Simulation summary

crystal & symmetry & system & method & remark & result \\
\hline
O dangling bond (backed by one Ge) with F in place of the O near the interface of GeO2 on Ge(001) & - & d$_{int}$ = 5.0 Å (in a-GeO$_2$, from interface #2) & hybrid DFT (HSE06) & one site in one model; not checked against measurements & ΔE of passivation with F$_2$ and O$_2$ molecular references at E$_F$ = E$_{midgap}$(Ge), negative = exothermic -3.18 eV \\
baddeleyite (zirconium dioxide) & - & Hf atom occupying a Zr lattice site complexed with a N atom occupying an O lattice site, charge 0, spin 1/2, on the O site with 3 Zr at a mean 2.09 Å, about C1 symmetry, nucleus: O with 3 Zr at 2.04 to 2.17 Å, 2.79 Å from the atom with the most spin & PBEsol on HSE06 geometries & this charge is never the stable one & isotropic ¹⁷O hyperfine constant A$_{iso}$ -9.77 MHz; A$_{dip}$(¹⁷O) (A∥ = A$_{iso}$ + 2A_dip) -7.37 MHz; local spin population from Voronoi analysis 0.047 electrons \\
Zr–O bond cleavage in Zr(OH)$_3$-OZr(OH)$_3$ (a cluster model of ZrO$_2$) by OH⁻ in aqueous solution & - & no added explicit water, 1 mol L⁻¹ etchant, hydrolytic cleavage path & ωB97M-V/C-PCM//B3LYP-D4 & this method missed its lab check; the change with temperature is unreliable; the metal has fewer neighbors than in many solids, so may react far more easily than its film; the metal may hold too few waters; with so few waters the barrier may be far off; ωB97M-V's barriers on metals are below measured ones; forms with a further bridge, which can be much lower, were left out & log10 of the Eyring rate constant per bond (s⁻¹) at 80 °C and 1 M etchant -3.2 \\
amorphous indium gallium oxide with an atomic In:Ga ratio of 1:2 & - & Ga atom (neighbours O at 1.83, 1.84 and 1.87 Å; H at 1.62 Å; nearest metal Ga at 3.00 Å; 1.44 Å from the defect) at an O vacancy holding one H (charge -1; as H on metal; the missing O was bonded to 1 In and 3 Ga; nearest metals Ga at 1.4 Å, Ga at 2.0 Å, Ga at 2.3 Å, In at 3.1 Å and Ga at 3.3 Å) & r2SCAN ΔSCF & not checked against measurements; a learned potential made the glass; metals trap two of the electrons, and in HSE06 such forms are almost never as stable as charge +1; without the cell's charged background, about 0.2 eV higher per unit of positive charge & XPS chemical shift ΔE$_b$ of the Ga 2p level relative to its mean in the defect-free film 0.06 eV \\
beryllium oxide & P6$_3$mc & (0001)-oriented surface, wurtzite, 21.9 Å slab, stepped cut, 5.39 × 5.39 Å surface cell at 60° & DFT (r2SCAN) & may depend on the slab's thickness; may be a surface state & lowest of the 2 distinct vacuum-referenced ionization energies 4.44 eV; larger of the 2 distinct ionization energies 6.32 eV \\
Al$_2$O$_3$/GaN(0001) & - & Ga atom (bonded to 3 N at 1.99 to 2.05 Å; 1.8 Å from the defect's centre; 0.6 Å into the GaN from the interface at the Ga face (0001) of GaN) at an O vacancy (charge 0; 1.1 Å into the amorphous Al2O3 from the interface at the Ga face (0001) of GaN) in a stack & r2SCAN ΔSCF on HSE06 geometries & atoms' shifts narrowly missed their lab check; one small model of the interface; the glass has partly ordered & Ga 2p CLS vs. the same atom with the defect absent -0.61 eV \\
β-Si$_3$N$_4$(0001) surface terminated with 6.0 NH$_2$ and 6.0 NH per nm² & - & band of the Ru-C stretch of CH bonded to two C and Ru (2 modes per cell) at the reacting site after the step N-H* + RuCp2 → N-Ru(C5H5)* + CpH, 1.5 nm² surface cell & DFT (PBEsol) & not checked against measurements; the product may have lower forms; less sure, as it couples to atoms that were held & infrared band strength per cell for out-of-plane polarisation 7.1 km/mol \\
bulk diffusion of Mn in Cu & - & - & r2SCAN+rVV10 & the same calculation in r2SCAN missed its lab check & migration energy of the substitutional manganese–copper vacancy complex 0.78 eV \\
the reaction CoCp2(g) + 4 SiH3Cl(g) → CoSi2(s) + 2 SiCl2(g) + 5 C2H2(g) + 6 H2(g) & - & - & RPBE//rev-vdW-DF2 & this method missed its lab check, putting depositions too far uphill & electronic reaction energy ΔE$_r$ 10.43 eV; Gibbs free energy of reaction at 200 °C and 1 bar partial pressure of each gas 4.39 eV; Gibbs free energy of reaction at 300 °C and 1 bar partial pressure of each gas 3.28 eV; Gibbs free energy of reaction at 400 °C and 1 bar partial pressure of each gas 2.15 eV \\
Cl dopant at the O site of amorphous Ga-Zn-O with cation ratio Ga:Zn = 2:1 & - & site-averaged & HSE06 + transition-state theory with r2SCAN prefactors & a learned potential made the glass; not checked against measurements; a lower hop is often missed; one hop doesn't show how mobile it is & log10 Γ for the lowest-barrier hop of Cl to another site, Γ in s⁻¹, q = +1, 100 °C -10.2; log10 Γ for the lowest-barrier hop of Cl to another site, Γ in s⁻¹, q = +1, 250 °C -3.5; log10 Γ for the lowest-barrier hop of Cl to another site, Γ in s⁻¹, q = +1, 400 °C 0.2 \\
[Cd(H$_3$SiO$_4$)(OH)(H$_2$O)$_4$] (solvent: water) & - & octahedral, singlet, ligand bound by 1 O, protonated at O ×3; ligand, in any protonation state: silicate & B3LYP-D4/C-PCM with 12 explicit outer waters & - & average distance between Cd and the ligand's coordinating O 2.268 Å; average Cd–O(hydroxide) bond length 2.272 Å; average Cd–O$_w$ bond distance 2.403 Å; H-bond count with outer waters (solute as donor) 10; number of H-bonds accepted from outer-shell waters 8 \\
O/Rh(111) with 1.3 O atoms nm⁻² adsorbed on the originally clean surface & - & reaction 1/2 O2(g) → O(surface), 0.75 nm² supercell & r2SCAN+rVV10 & this method missed its lab check; its electronic state is in doubt; r2SCAN+rVV10's magnetism here may be an artefact & average reaction energy from zero to this coverage -2.27 eV \\
CuInP$_2$Se$_6$ monolayer with the CuInP$_2$S$_6$ prototype structure & - & +2% isotropic in-plane strain, structural relaxation from a polar state, polarization directed upward & r2SCAN+rVV10 & this method missed its lab check & height of the mobile cation above the layer's middle 1.309 Å \\
4H-silicon carbide & P6$_3$mc & C vacancy complexed with H in an interstitial position, at a hexagonal (h) C lattice site, total spin moment 0 μB in the +3 charge state and 1 μB in the +2 charge state, a metastable rather than ground state in the +3 charge state & hybrid DFT (HSE06) & one charge is never the lowest (negative U); one vibration describes it poorly; such values missed their lab check & electron–phonon coupling strength (Huang–Rhys factor) in charge state +3, from the geometry of charge state +2 10; 1D effective phonon energy ħΩ, charge +3, +3/+2 CCD 57 meV; electron–phonon coupling strength (Huang–Rhys factor) in charge state +2, from the geometry of charge state +3 6.0; 1D effective phonon energy ħΩ, charge +2, +3/+2 CCD 126 meV \\
amorphous In-Ga-Zn oxide (In:Ga:Zn = 1:1:2) & - & O atom (neighbours Zn at 2.04 Å (which has 5 O), Zn at 2.06 Å (4 O), In at 2.08 Å (4 O), In at 2.33 Å (6 O); 2.31 Å from the defect) at an O vacancy with one H 4.3 Å away (charge 0; as H on metal; the missing O was bonded to 2 In and 2 Zn; the metals nearest to the vacant site are Zn at 1.9 Å, In at 2.1 Å, Zn at 2.2 Å, Zn at 2.6 Å and Zn at 3.2 Å) & LAK on r2SCAN geometries & a learned potential made the glass; it may ionize in a larger cell; this form is never the stable one in HSE06 & s-projected atomic spin population (PAW sphere) 0.005 electrons; α minus β p-electron population in the atom's PAW sphere 0.054 electrons \\
nitrogen-on-oxygen substitutional defect in InGaZnO$_4$ (amorphous, low density, 4.75 g/cm³) & - & O site, original bond lengths 1.84 Å (Ga), 2.04 Å (In), 2.11 Å (In) & hybrid DFT (HSE06) & a learned potential made the glass; not checked against measurements, and a related check on crystals missed; a single hole may be bound too weakly; one site in one model & (+1/0) charge transition level below the CBM 0.48 eV; (+1/0) charge transition level above the VBM 2.04 eV \\